Simulation summary

rhombohedral K₂AlBZrO₆ in R3m, no. 160 | r2SCAN | electron band mass 0.52 m_0
CdIn2SeS3 in P1 | r2SCAN | electron band mass 0.20 m_0
B6P4SbAs in C222 | LDA | electron band mass 0.35 m_0
tetragonal ordered Ba₀.₅Sr₁.₅AlNbO₆ in I4mm, no. 107 | PBEsol (remark: doubtful) | electron band mass 0.40 m_0